Calculated properties

* BaCoF<sub>4</sub> (Cmc2<sub>1</sub>): r2SCAN+U theoretical band gap 3.96 eV